interstitial O in amorphous Ga-Zn oxide (Ga:Zn = 1:5), at a site where it rests at charge 0 as a peroxide ion, with O bonded to Zn at 1.99 Å, Zn at 2.02 Å, and O bonded to Zn at 2.05 Å, Zn at 2.12 Å, Fermi level at the conduction band minimum, against ½O2 | DD-PBE0 (remark: a learned potential made the glass; not checked against measurements, and a related check on crystals missed; one site in one model) | formation energy (charge 0): 0.63 eV | formation energy (charge -2): -2.74 eV
TiN(111), with a full layer of O in the places of the next N, band of the antisymmetric Ti-O stretch of O bonded to three Ti (22 modes per cell), 0.9 nm² cell | r2SCAN+rVV10 (remark: such values missed their lab check in r2SCAN+rVV10; an idealized termination; less sure, as it couples to atoms that were held) | harmonic wavenumber (intensity-weighted mean): 412 cm-1
gas-phase dissociative electron attachment e⁻ + GaMe2(nBu) → GaMe(nBu) + CH3⁻ | r2SCAN-D4//ωB97X-D3(BJ) (remark: not checked against measurements) | thermochemical threshold energy at 0 K: 3.11 eV
a-Al₂O₃ with a surface OH coverage of 7.2 per nm², reaction Mo(C6H6)2 → Mo(C6H6)* + C6H6 at a full inhibitor layer of acetylacetone (enol) (bound by Hacac + OH* → C5H7O2* + H2O; 3.6 per nm²), 10 Pa gas pressure, 1.11 nm² cell | transition-state theory on HSE06-D3(BJ)//r2SCAN+rVV10 (remark: not checked against measurements; a higher saddle may lie on the way; a structure isn't fully relaxed; from a constrained structure, not a true saddle; one patch of a glass that a learned potential made; the slab has a lower form; with estimated vibrations) | log10 of the net rate per site in s⁻¹, ignoring competing reactions (150 °C): -52.3 | log10 of the net rate per site in s⁻¹, ignoring competing reactions (250 °C): -42.1 | log10 of the net rate per site in s⁻¹, ignoring competing reactions (350 °C): -35.2
TS2 for cleavage of the Si–O bond of the SiO₂ model cluster SiF₃-OSiH₃ by H₃PO₄ in water, 3 further explicit waters, etchant at 1 mol/L, associative path; at this point: Si-O forms | ωB97M-V/SMD//B3LYP-D4 | Si-O Wiberg bond order (bond to the leaving group): 0.64 | intrinsic atomic orbital charge on the central Si: 2.00 e | intrinsic atomic orbital charge on the leaving O: -1.00 e | Si-O Wiberg bond order (forming bond): 0.06
acid hydrolysis of the Si–N bond in the SiCN cluster model Si(NH₂)₃-NHCH₃ by aqueous H₃O⁺, 3 additional explicit water molecules, 1 M etchant, associative mechanism | ωB97M-V/C-PCM//B3LYP-D4 (remark: this method missed its lab check) | Gibbs energy of the product complex relative to the separated reactants (25 °C): -131.9 kJ/mol
the gas-phase dissociation ScEtCl2⁺ → ScCl2 + C2H5⁺ | ωB97M-V//ωB97X-D3(BJ) (remark: not checked against measurements; unsure, as CCSD(T) disagrees) | dissociation energy at 0 K: 2.34 eV
bare (010) surface of NiSi (space group Pnma, b < a and b < c), C atom (in C4H10Al; bonded to 2 H, C and Al, and to Ni of the surface) of reacted AlEt3 (split into C4H10Al (on Ni) and C2H5 (on Si)), 0.89 nm⁻² coverage | PBEsol ΔSCF on r2SCAN+rVV10 geometries (remark: not checked against measurements; the thin slab distorts; the surface is metastable, as it has a lower form; other products may be lower) | core-level C 1s binding-energy shift (relative to C bonded to 2 H, C and Al in gaseous AlEt3, after adding the adsorbate-free surface's work function): -0.93 eV